First-principles data

formula	space group	system	method	remark	result
Co2Fe4Mn	Fmm2, #42	-	r²SCAN	-	average DOS within approximately ±0.4 eV of the Fermi level 0.673 states/eV per atom; electron spin polarization in an energy window around EF 2.42 %; maximum local spin moment 2.864 μB
As6CoPd	C2/m, #12	-	OFR2	doubtful	average DOS within approximately ±0.4 eV of the Fermi level 0.401 states/eV per atom
AlPtY4Zn2	R-3m, #166	gallium substituting for zinc (Ga(Zn)), 1 in 8	GGA-PBEsol	-	average DOS within approximately ±0.4 eV of the Fermi level 0.593 states/eV per atom
B4InSb5	Cm, #8	silicon substituting for boron (Si(B)) (site 2 of 2), 1 in 12	optB88-vdW	-	average DOS within approximately ±0.4 eV of the Fermi level 0.185 states/eV per atom
As2NRu2Sr2	C2/m, #12	-	HSE	-	average DOS within approximately ±0.4 eV of the Fermi level 0.384 states/eV per atom
Se10Ta4W	-	niobium substituting for tantalum (Nb(Ta)) (site 4 of 4) in a sheet, 1 in 8	vdW-DF2	-	average DOS within approximately ±0.4 eV of the Fermi level 0.495 states/eV per atom
CoCu4Pt2	P1, #1	-	v2-sregTM	-	average DOS within approximately ±0.4 eV of the Fermi level 0.547 states/eV per atom; electron spin polarization in an energy window around EF -37.99 %; maximum local spin moment 1.883 μB
CsRbHgF6	P3m1	-	r²SCAN+D4	-	average DOS within approximately ±0.4 eV of the Fermi level 0.602 states/eV per atom
CoGaIrV	F-43m, #216	gold substituting for cobalt (Au(Co)), 1 in 8	AM05	-	average DOS within approximately ±0.4 eV of the Fermi level 0.773 states/eV per atom; electron spin polarization in an energy window around EF 35.72 %; net spin magnetisation per cell 15.55 μB; maximum local spin moment 1.387 μB
Zr2S3	R-3	neutral H interstitial, 40-atom cell	GGA-PBEsol	-	average DOS within approximately ±0.4 eV of the Fermi level 0.404 states/eV per atom
RuY8	P-62m, #189	neutral ruthenium interstitial (Ru(i)), 27-atom cell	r²SCAN+SOC	-	average DOS within approximately ±0.4 eV of the Fermi level 1.129 states/eV per atom
CoTi5	P63/mmc, #194	-	HSE	-	average DOS within approximately ±0.4 eV of the Fermi level 0.896 states/eV per atom
TiHf2NbO8	Pmm2	neutral O vacancy (site 6 of 8), 24-atom cell	HSE	-	average DOS within approximately ±0.4 eV of the Fermi level 0.151 states/eV per atom
Fe5PdPt	Cm, #8	-	GGA-PBEsol	-	average DOS within approximately ±0.4 eV of the Fermi level 0.903 states/eV per atom; electron spin polarization in an energy window around EF -43.27 %; maximum local spin moment 2.712 μB
Nb3CoSb	P21/m	-	LDA	-	average DOS within approximately ±0.4 eV of the Fermi level 0.844 states/eV per atom
BiC2GaSc4	P-6m2, #187	neutral scandium-site vacancy (V(Sc)) (site 1 of 2), 32-atom cell	r²SCAN+SOC	-	average DOS within approximately ±0.4 eV of the Fermi level 0.439 states/eV per atom
In3LaSc2	P4/mmm, #123	titanium substituting for scandium (Ti(Sc)), 1 in 8	HSE	-	average DOS within approximately ±0.4 eV of the Fermi level 0.594 states/eV per atom
TaSe2 (tantalum diselenide)	P-6m2, #187	germanium substituting for selenium (Ge(Se)) (site 1 of 4), 1 in 24	optB88-vdW	-	average DOS within approximately ±0.4 eV of the Fermi level 0.659 states/eV per atom
CHf2Mo4N5	C2, #5	-	r²SCAN+SOC	-	average DOS within approximately ±0.4 eV of the Fermi level 0.356 states/eV per atom
CaCuO2	P4/mmm	Sc substituting for Ca, 1 in 8	r²SCAN	-	average DOS within approximately ±0.4 eV of the Fermi level 0.162 states/eV per atom
Y2Ir3Zn	R-3m	neutral O interstitial, 24-atom cell	HISS	-	average DOS within approximately ±0.4 eV of the Fermi level 0.431 states/eV per atom
Pt7Sr3Zn2	C2/m, #12	indium substituting for zinc (In(Zn)), 1 in 6	HSE	-	average DOS within approximately ±0.4 eV of the Fermi level 0.352 states/eV per atom
Co2HfSi2	I4/mmm, #139	indium substituting for hafnium (In(Hf)), 1 in 5	HSE12s	-	average DOS within approximately ±0.4 eV of the Fermi level 0.263 states/eV per atom
Ag4Si	Cc, #9	aluminum substituting for silicon (Al(Si)), 1 in 6	BEEF-vdW	-	average DOS within approximately ±0.4 eV of the Fermi level 0.226 states/eV per atom